Simulation summary

TeSiO4 (Cmmm) by DFT (PBEsol) → density 5.547 g cm⁻³, average distance from each atom to its closest neighbor 1.863 Å, unit-cell parameter a 6.664 Å, b lattice parameter 6.691 Å, c 2.950 Å, average of the 6 shortest interatomic distances from the Si site 1.832 Å
gallium vanadium oxide (GaVO4) (Cmmm) by DFT (PBEsol) → E_f -2.11 eV per atom
CaB2PtO6 (R-3) by PW91 → orientationally averaged effective hole mass (harmonic average) 2.323 m_e
titanium tungsten selenide (TiW2Se6) (R-3) by DFT (LDA) → lowest ω_opt(Γ) (< 0 if imaginary) -50.25 cm^-1
yttrium bismuth phosphide (Y2BiP3) (P-6m2) by DFT (PBEsol) (remark: doubtful) → DOS within ~0.2 eV of E_F 0.170 states/eV per atom
MnCoP (Pnma), -2.25% biaxial strain in the (001) plane, other dimensions held by DFT (PBE) (remark: doubtful) → E_strain 17.14 meV/atom
MgSc2SiO6 (P-6m2), constrained to the MgIn2SiO6 lattice by hybrid DFT (HSE06) → theoretical bandgap energy 3.11 eV
In3P2Sb (C222) by DFT (r2SCAN) (remark: doubtful: it includes the strain energy of another functional's geometry) → E_f -0.28 eV per atom